DFT results

When V on Zn's site in Zn5TeSe4 (space group I-4m2) (site 4e at 0 0 0.19) is calculated with HSE06, the (1+/0) defect level above the top of the valence band is 0.87 eV and the donor ionization energy (1+/0) is 1.19 eV.
When a C atom occupying an O lattice site in MgSO$_{4}$·H$_{2}$O (space group #15) (site 8f at 0.03 0.3 0.1) is calculated with HSE06, the (1−/2−) defect level above the top of the valence band is 5.49 eV and the (1−/2−) defect level below the bottom of the conduction band is 2.18 eV.
We ran r2SCAN+rVV10 with HSE06 band edges on the Ga vacancy in Ga$_{2}$TeSe$_{2}$ (space group #109) and found that its (1+/0) defect level above the top of the valence band is 0.59 eV, its donor ionization energy (1+/0) is 1.94 eV, its acceptor ionization energy (0/1−) is 0.67 eV, its (0/1−) defect level below the bottom of the conduction band is 1.86 eV, its (1−/2−) defect level above the top of the valence band is 1.79 eV and its (1−/2−) defect level below the bottom of the conduction band is 0.73 eV.
We ran r2SCAN with HSE06 band edges on interstitial W in ZnWN2 (space group P63/mmc) (remark: further charges may be stable) and found that its (2+/1+) defect level above the top of the valence band is 0.55 eV, its (2+/1+) defect level below the bottom of the conduction band is 0.41 eV, its (1+/0) defect level above the top of the valence band is 0.80 eV and its donor ionization energy (1+/0) is 0.16 eV.
When the Mo vacancy in MoSeS (space group #164) is calculated with r2SCAN+rVV10 with HSE06 band edges, the (2−/3−) defect level above the top of the valence band is 1.19 eV and the (2−/3−) defect level below the bottom of the conduction band is 0.07 eV.
When the S-F pair (S$_{O}$–F$_{O}$) in m-HfO$_{2}$ is calculated with PBE0 (remark: F_O–S_O(+5) may not be converged; a level of F_O–S_O may be missing), the (5+/3+) defect level above the top of the valence band is 1.60 eV.
When a Mg atom occupying an In lattice site in CdIn$_{2}$GeAs$_{4}$ (space group #121) is calculated with r2SCAN+rVV10 with HSE06 band edges, the acceptor ionization energy (0/1−) is 0.02 eV and the (0/1−) defect level below the bottom of the conduction band is 0.45 eV.
We ran HSE06 on a F atom occupying a C lattice site in 4H-SiC (site 2b at 1/3 2/3 0.44) (remark: further charges may be stable) and found that its (3+/1+) defect level above the top of the valence band is 1.23 eV, its (3+/1+) defect level below the bottom of the conduction band is 1.91 eV, its (1+/0) defect level above the top of the valence band is 2.85 eV and its donor ionization energy (1+/0) is 0.29 eV.